Calculated properties

Calculations on defect chalcopyrite CdAl2S4 (I-4) with DFT (PBEsol) (remark: doubtful) yield a mh* (harmonic average over directions) of 1.967 mₑ. Calculations on Li2HfF6 (P-31m) with rev-vdW-DF2 yield a theoretical Eg (direct) of 7.891 eV.